{"compound": "Y5CoZn4", "space_group": "P4/mmm", "method": "r2SCAN", "shear elastic modulus [GPa]": 38.7, "Young's modulus [GPa]": 97.5, "ν": 0.26, "crystallographic density Dx [g/cm3]": 5.76, "bulk modulus B [GPa]": 67.0, "universal anisotropy index (5G_V/GR + KV/KR − 6)": 0.35}